| formula | symmetry | case | theory | result | lab value |
|---|---|---|---|---|---|
| RbCuO | Cmcm | - | r²SCAN | magnetic moment 0.00 Bohr magnetons per atom | - |
| CrMoO4 | Cmmm | element: Mo | PBEsol+U+V (U and V by linear response) | PBEsol+U+V max. site moment 2.51 μB | - |
| YbCuBi | P63/mmc | - | r²SCAN | density ρ 10.37 g cm⁻³; energy relative to competing phases 76 meV/atom; cohesive energy of the solid 3.27 eV/atom; density of states at the Fermi energy 0.24 per eV per atom | - |
| rhodium oxyhydroxide | Pmn21 | - | r²SCAN | shear elastic modulus 95 GPa; Young modulus 248 GPa | - |
| RbMgP | P4/nmm | - | PBE | density ρ 2.84 g cm⁻³; energy relative to competing phases -125 meV/atom; cohesive energy of the solid 2.55 eV/atom | - |
| Li3ZnInGe2 | R3m | - | HSE06 | calculated smallest direct band-gap energy Eg,dir 0.40 eV | - |
| Y2PtTl | P4/mmm | ion: Pt, by: vacancy, directions: 1 | a learned potential (on structures that it relaxed and DFT didn't) | Em(V_Pt) along the lowest-barrier path (MLIP) 1.05 eV | - |
| KLiSe | P4/nmm | - | r²SCAN | density ρ 2.84 g cm⁻³; energy relative to competing phases -48 meV/atom; cohesive energy of the solid 3.07 eV/atom | - |
| KAlSiS4 | I222 | element: S | r²SCAN | avg. screening shift (S 2p3/2) 1.34 eV | - |
| rock-salt calcium oxide | - | - | GW (G₀W₀@r2SCAN) | calculated bandgap energy 6.45 eV | band gap = 6.9 eV (direct, optical) |
| AgCoCrS3 | R3m | - | r²SCAN | cell volume per atom 19.1 A^3/atom | - |
| calcium hexafluorotitanate | Fm-3m | - | the Bethe-Salpeter equation (on r2SCAN's bands) | lowest singlet exciton binding energy from the Bethe–Salpeter equation 3.918 eV; first bright exciton energy above S1 1123 meV; first bright exciton's total oscillator strength 3.60 per nm³; polarization-maximized oscillator strength of the lowest bright excitonic transition 3.6 per nm³; energy of the lowest singlet exciton relative to the lowest triplet 271.9 meV | - |